Simulation summary

monoclinic zirconia, potassium replacing zirconium (K_Zr) / r2SCAN / Bader charge of the K atom in charge state +1: 0.83 e / Bader charge of the K atom in charge state 0: 0.80 e / Bader charge of the K atom in charge state -1: 0.80 e / Bader charge of the K atom in charge state -3: 0.79 e